Calculations on a sheet of LuOBr (space group R-3m) (2 layers) with rVV10 yield a CBM depth below vacuum of 3.51 eV. With r²SCAN+D4, we obtain for a 2D sheet of In3Ga3Se4Te2 (space group #8) (2 ML) (remark: doubtful) a CBM depth below vacuum of 4.06 eV. With r²SCAN+D3(BJ)-ATM, we obtain for the Ca2MgSe3(100) surface (space group #71) (8.1 Å slab) a CBM depth below vacuum of 2.86 eV. With HISS, we obtain for the Sr2Sc2O5(110) surface (space group #12) (7.7 Å slab) a CBM depth below vacuum of 0.75 eV. With DFT (PBEsol), we obtain for the LiSbO3(11-20) surface (space group #167) (7.8 Å slab) a CBM depth below vacuum of 6.19 eV. Calculations on the (010) surface of HfTi2SiO8 (space group Cmm2) (9.7 Å film) with HSE06 hybrid DFT yield a CBM depth below vacuum of 5.21 eV. Calculations on a 2D sheet of Sn3S2Se4 with DFT-LDA yield a CBM depth below vacuum of 5.46 eV. Calculations on the In2Al3P3As2(010) surface (space group #44) (8.1 Å slab) with DFT-LDA yield a CBM depth below vacuum of 4.33 eV. Calculations on the ordered Mg0.4Cd0.6S(010) surface (space group #44) (10.2 Å slab) with r2SCAN meta-GGA yield a CBM depth below vacuum of 3.70 eV. With HISS+SOC, we obtain for the RuOsTe4(110) surface (space group #10) (12.8 Å slab) a CBM depth below vacuum of 3.79 eV. With PBEsol+SOC, we obtain for the Cs2PuO2Cl4(001) surface (space group #12) (5.9 Å slab) a CBM depth below vacuum of 5.37 eV. With HISS, we obtain for the CsBF4(010) surface (space group #62) (8.7 Å slab) a CBM depth below vacuum of 0.94 eV. With DFT-LDA, we obtain for a sheet of YFeF6 (space group C2/m) (2 layers) a CBM depth below vacuum of 7.29 eV. With PBEsol+D3(BJ), we obtain for the In2TeS4(100) surface (space group #87) (14.5 Å slab) a CBM depth below vacuum of 4.67 eV. With r²SCAN+rVV10, we obtain for the La2CrO6(001) surface (space group #15) (12.0 Å slab) a CBM depth below vacuum of 3.20 eV. Calculations on the ordered AlAs0.4Sb0.6(11-20) surface (space group #160) (6.3 Å slab) with HSE06 hybrid DFT yield a CBM depth below vacuum of 4.80 eV.